Simulation summary

r2SCAN+rVV10 predicts that monoclinic Rb₂Na₂PuSe₄ (C2/m) has a magnitude of ms(Pu) with SOC of 4.04 μB. r2SCAN+rVV10 predicts that trigonal TlPbPuBr₆ (P3̄1c) has a magnitude of ms(Pu) with SOC of 4.64 μB. DFT-r2SCAN predicts that tetragonal CrNi₉Sb₂ (P4/mmm) has a magnitude of ms(Cr) with SOC of 2.60 μB and a total spin moment (SOC included) of 3.60 μB per formula unit. DFT-r2SCAN gives hexagonal CoNi₆Sn (P6̄m2) a magnitude of ms(Co) with SOC of 2.18 μB, a magnitude of ms(Ni) with SOC of 0.56 μB and a total spin moment (SOC included) of 5.08 μB per formula unit. r2SCAN+rVV10 gives Pb5Cu2(CO3)(SO4)3(OH)6 (Pmn21) a magnitude of ms(Cu) with SOC of 0.69 μB. r2SCAN+rVV10 gives orthorhombic Fr₂NbNiS₄ (Fddd) a magnitude of ms(Ni) with SOC of 0.82 μB. r2SCAN+rVV10 predicts that monoclinic K₂Sc₂NpSe₆ (C2/m) has a magnitude of ms(Np) with SOC of 2.87 μB. DFT-r2SCAN predicts that rhombohedral Hf₃Fe₈Ir (R3m) has a magnitude of ms(Ir) with SOC of 0.79 μB and a total spin moment (SOC included) of 18.07 μB per formula unit.